the reaction Mo(PhEt)2(g) + 32/3 O3(g) → Mo(s) + 16 CO2(g) + 10 H2(g), PhEt: ethylbenzene by RPBE//rev-vdW-DF2 (remark: this method missed its lab check, putting depositions too far uphill) => reaction energy without zero-point or thermal corrections -77.83 eV, reaction Gibbs energy at 200 °C with all gaseous species at partial pressures of 1 bar -87.87 eV, reaction Gibbs energy at 300 °C with all gaseous species at partial pressures of 1 bar -89.69 eV, reaction Gibbs energy at 400 °C with all gaseous species at partial pressures of 1 bar -91.52 eV
net ALD cycle RuF5 (g) + 5/6 (CH3)3CNH2 (g) → Ru (s) + 5/6 CH3CCH (g) + 5/6 HCN (g) + 5 HF (g) by RPBE//rev-vdW-DF2 (remark: this method missed its lab check, putting depositions too far uphill) => reaction energy without zero-point or thermal corrections -0.12 eV, reaction Gibbs energy at 200 °C with all gaseous species at partial pressures of 1 bar -3.70 eV, reaction Gibbs energy at 300 °C with all gaseous species at partial pressures of 1 bar -4.37 eV, reaction Gibbs energy at 400 °C with all gaseous species at partial pressures of 1 bar -5.05 eV